* C on Si's site with added H near the interface of HfO2 on Si(001), 3.2 Å into the Si from interface 1, the upper (001) face of Si against HfO2: HISS (remark: one site in one model; the passivant doesn't stay bonded at the defect; its depth differs with its charge; not checked against measurements) binding energy (positive if bound) relative to a free H atom (Fermi level at the VBM of Si) 3.69 eV, binding energy (positive if bound) relative to a free H atom (Fermi level at mid-gap of Si) 2.98 eV